## Σ13 (320)[001] symmetric tilt grain boundary in rock-salt MgO
r2SCAN results
remark: from thin grains and few k-points, so it can be tenths of an eV off
E_HO − E_VBM(bulk): 0.32 eV
energy of the lowest empty state relative to the bulk conduction-band edge: -1.03 eV

## Σ21 (111) twist grain boundary in diamond-cubic Si
PBEsol results
remark: from thin grains and few k-points, so it can be tenths of an eV off
E_HO − E_VBM(bulk): 0.01 eV
energy of the lowest empty state relative to the bulk conduction-band edge: 0.20 eV